1. InTmGd (space group P63/mmc): GGA-PBEsol (remark: doubtful: the run may have ended in a false, metastable or unconverged electronic or spin state) ΔH_mix relative to Tm2In (P63/mmc) and Gd2In (P63/mmc) -32.34 meV per atom